Computed values

Br5 Cs2 O1 Ta1 [I4mm], external pressure of 6 GPa by HSE06 => volume 27.3 Å³ per atom
C1 K1 N5 O2 [Cc] by HSE06 => volume 14.7 Å³ per atom
Fe-Pt-Pd compound Fe5Pt6Pd [Cmmm] by PET-OMat-S (machine-learned potential) => volume 14.3 Å³ per atom
Nb1 Ru2 Ti2 V2 Zr1 [P-4m2] by HSEsol => volume 15.6 Å³ per atom